First-principles data

## BaMnO3 (R3m), +4.5% biaxial strain in the (0001) plane
GGA-PBEsol results
remark: doubtful
directionally averaged hole effective mass (harmonic mean): 3.582 mₑ

## Al3PAs2 (Imm2)
GFN1-xTB (tight binding) results
K0: 68 GPa

## NiFe₂ (Cmmm, orthorhombic)
GGA-PBEsol results
density of states within about 0.4 eV of the Fermi energy: 0.976 states/eV per atom
near-EF spin polarization: -52.38 %
maximum site-projected spin moment: 2.712 μ_B

## SnCdLi₂ (Fm3̄m, cubic)
LDA results
density of states within about 0.2 eV of the Fermi energy: 0.330 states/eV per atom